Ge1 Rh6 Ti5 (P2/m, no. 10); DFT (r2SCAN); elastic constant (C44): 73.3 GPa; elastic constant (C55): 74.9 GPa; elastic constant (C66): 74.9 GPa; elastic constant (C15): 0.1 GPa; elastic constant (C25): 8.9 GPa; elastic constant (C35): -6.4 GPa
C2 Sc4 Se1 Sn1 (P$\bar{6}$m2, no. 187); DFT (r2SCAN); elastic constant (C11): 218 GPa; elastic constant (C12): 63.4 GPa; elastic constant (C13): 48.9 GPa; elastic constant (C33): 219 GPa; elastic constant (C44): 69.7 GPa